{"formula": "B2 PdCu", "case": "-2% biaxial strain in the (001) plane", "xc": "AM05", "mean Fermi velocity ⟨vF⟩ [10⁵ m/s]": 3.824, "strain energy per atom [meV/atom]": 3.312, "average in-plane stress (σxx + σyy)/2 (tensile > 0) [GPa]": -1.255}
{"formula": "SnIn2Ca", "sg": "P4/mmm", "xc": "AM05", "remark": "doubtful", "mean Fermi velocity ⟨vF⟩ [10⁵ m/s]": 7.588}
{"formula": "PdNi", "sg": "P-6m2", "xc": "DFT-r2SCAN", "remark": "doubtful", "mean Fermi velocity ⟨vF⟩ [10⁵ m/s]": 2.399}
{"formula": "MoW3", "sg": "Fm-3m", "xc": "LDA (VWN)", "remark": "doubtful", "mean Fermi velocity ⟨vF⟩ [10⁵ m/s]": 5.252}
{"formula": "PbAl2", "sg": "Fm-3m", "xc": "DFT (LDA)", "mean Fermi velocity ⟨vF⟩ [10⁵ m/s]": 9.026}
{"formula": "hcp titanium", "xc": "WC", "remark": "doubtful", "mean Fermi velocity ⟨vF⟩ [10⁵ m/s]": 2.498}
{"formula": "hcp lanthanum metal", "case": "+3% biaxial strain in the (0001) plane, other dimensions held", "xc": "DFT (LDA)", "remark": "doubtful", "mean Fermi velocity ⟨vF⟩ [10⁵ m/s]": 3.549}
{"formula": "PtCoO2", "sg": "R-3m", "case": "+3% uniaxial strain along [0001]", "xc": "DFT-r2SCAN", "mean Fermi velocity ⟨vF⟩ [10⁵ m/s]": 5.949}
{"formula": "La3Mg", "sg": "Pm-3m", "xc": "DFT (LDA)", "mean Fermi velocity ⟨vF⟩ [10⁵ m/s]": 3.997}
{"formula": "dyscrasite (Ag3Sb)", "sg": "Pmm2", "case": "+1% biaxial strain in the (100) plane", "xc": "DFT-PBE", "remark": "doubtful", "mean Fermi velocity ⟨vF⟩ [10⁵ m/s]": 8.394, "strain energy per atom [meV/atom]": 1.337}
{"formula": "B2 MnPd", "sg": "Pm-3m", "xc": "DFT-PBE", "remark": "not the ground state; doubtful", "mean Fermi velocity ⟨vF⟩ [10⁵ m/s]": 5.102}
{"formula": "InLi2Sb", "sg": "P4/mmm", "case": "+2.4% biaxial strain in the (001) plane", "xc": "DFT-PBEsol", "remark": "doubtful", "mean Fermi velocity ⟨vF⟩ [10⁵ m/s]": 9.145}